Within r2SCAN+D3(BJ), Se4 Sn1 V1 (P$\bar{1}$, triclinic) is found to have an electronic density of states near the Fermi level (within about 0.4 eV) of 0.540 states/eV per atom, a spin polarization near E$_F$ of 55.15 % and a maximum site-projected spin moment of 1.504 μ_B.
Within r²SCAN, Ga$_\text{In}$ in Ag1 In1 Sn1 (F$\bar{4}$3m, cubic) (1 in 8) (remark: doubtful) is found to have an electronic density of states near the Fermi level (within about 0.4 eV) of 0.322 states/eV per atom.
Within HSEsol, Br$_\text{Se}$ in In1 Pd5 Se1 (P4/mmm, tetragonal) (1 in 4) is found to have an electronic density of states near the Fermi level (within about 0.4 eV) of 0.336 states/eV per atom.
Vac$_\text{Ge}^{0}$ (5-fold site) in Ge3 Ir4 Mg1 Sr2 (P$\bar{4}$m2, tetragonal) (30-atom cell) was studied in PBEsol, where its electronic density of states near the Fermi level (within about 0.4 eV) equals 0.421 states/eV per atom.